DFT results

| Formula | Space group | Theory | Calculated E_g [eV] |
|---|---|---|---|
| WNb3Ta2 | Cmmm | PBEsol | 0.00 |